First-principles data

HSE run on NbV3O10 in P-4m2 finished: calculated band gap = 2.61 eV
r2SCAN+rVV10 run on AuSe2 in P21/m finished: calculated band gap = 0.00 eV
r2SCAN+U run on SrLaFeO4 in P4/nmm finished: calculated band gap = 2.79 eV
GGA-PBEsol run on Ti2ZnN MAX phase finished: calculated band gap = 0.00 eV
HSE run on Sc2Ge2O7 (scandium pyrogermanate) in P21/c finished: calculated band gap = 5.74 eV
r2SCAN+rVV10 run on Nd3Sb2Se in Immm (remark: 4f levels left out) finished: calculated band gap = 0.00 eV
GW (G₀W₀@r2SCAN) run on spinel zinc gallate in Fd-3m, start: r²SCAN finished: calculated band gap = 4.98 eV
HSE run on TiGeO4 in P-421m finished: calculated band gap = 3.26 eV
G0W0 with spin-orbit coupling run on MgCdSe2 in P-4m2 finished: calculated band gap = 2.48 eV
r2SCAN+rVV10 run on La2Te in I4/mmm finished: calculated band gap = 0.00 eV
r²SCAN run on NbAu in P4/nmm finished: calculated band gap = 0.00 eV
an optimally tuned hybrid with spin-orbit coupling run on BaCu2Te2 in Pnma finished: calculated band gap = 1.27 eV
r²SCAN run on La3Cu4Ge4 in Immm, no spin finished: calculated band gap = 0.00 eV
DD-r2SCANH with spin-orbit coupling run on weberite-type La3TaO7 in Cmcm finished: calculated band gap = 5.82 eV; vs lab value: band gap = 4.6 eV (orthorhombic weberite)
r2SCANh run on Tl8Ti8W7SeO40F8 in C2 finished: calculated band gap = 3.81 eV
DD-r2SCANH with spin-orbit coupling run on K2SnSe3 in Cmce finished: calculated band gap = 2.89 eV